r2SCAN predicts that CaIr2P2 (space group P3221) has a ΔEf of -1.03 eV atom⁻¹.
r2SCAN predicts that CrFeMn3S5 (space group P3m1, #156) has a ΔEf of -0.90 eV atom⁻¹.
PBEsol gives BeSm2O4 (space group Pna21, #33) a modulus of rigidity of 75 GPa and a modulus of elasticity in tension of 190 GPa.
r2SCAN gives LiCuTe (space group F-43m) an average volume per atom of 18.9 Å³/atom.
r2SCAN+U gives CrLi2O3 (space group Fddd, #70) a modulus of rigidity of 87 GPa and a modulus of elasticity in tension of 214 GPa.
HSE06 predicts that VLa3O6 (space group Cmc21, #36) (temperature: 300) (remark: without scattering by spins) has a HSE06 BTE lattice thermal conductivity κL in the best-conducting direction at room temperature of 2.99 W/(m K), an average isotopically pure lattice thermal conductivity at room temperature (BTE, HSE06) of 2.31 W/(m K), a HSE06 lattice thermal conductivity in the a direction at room temperature from the phonon BTE of 2.20 W/(m K), a lattice thermal conductivity along the b axis at room temperature from the Boltzmann transport equation with HSE06 of 1.74 W/(m K) and a BTE-predicted c-direction phonon thermal conductivity κph at room temperature in HSE06 of 2.99 W/(m K).
r2SCAN+U predicts that V3Cu2Pb2AgO12 (space group I41/acd, #142) has a calculated band-gap energy of 1.24 eV.
r2SCAN gives a ZnAuMg(110) slab (space group P4/nmm, #129) a WF of 4.14 eV.